{"formula": "α-cristobalite SiO2(101) with 4.9 single silanols per nm²", "case": "band of the O-H stretch of hydrogen-bonded OH bonded to Si (the higher in wavenumber of 2 such; one mode per cell) at the reacting site before the step O-Ru(C5H5)(CO)2* + H2O → O-Ru(OH)(CO)2* + CpH (earlier: RuCpEt(CO)2 binds at O-H and loses Et as C2H6), 1.6 nm² cell", "xc": "r²SCAN+rVV10", "mean length of the stretching bonds [Å]": 0.972, "Cartesian force constant between the bond's two atoms (along the bond) [eV/Å²]": 45.4, "hydrogen-bond length from H to O [Å]": 2.18}